Formula & Space group & Method & Lowest photon energy with direct absorption coefficient α$_{dir}$ ≥ 1 μm⁻¹ [eV] & Calculated onset energy in excess of the band gap E$_{g}$ [eV] & Lowest photon energy with direct absorption coefficient α$_{dir}$ ≥ 10 μm⁻¹ [eV] & Direct absorption coefficient at 589 nm [per μm] & Ideal PCE at 0.5 μm absorber thickness (direct transitions only) [%] \\
\hline
beta-lithium sulphate & P2$_{1}$/c & r2SCAN shifted to the HSE06 gap & 9.15 & 1.00 & 9.96 & 0.00 & 0.0 \\
K$_{2}$FrF$_{3}$ & P-3m1 & r2SCAN shifted to the HSE06 gap & 7.31 & 0.19 & 8.32 & 0.00 & 0.0 \\
CaKRbH$_{4}$ & I4mm & r2SCAN shifted to the HSE06 gap & 4.52 & 0.03 & 4.54 & 0.00 & 0.0 \\
PbGa2Sb2O7 & R32 & r2SCAN shifted to the HSE06 gap+SOC & 4.20 & 0.61 & 4.36 & 0.00 & 0.0 \\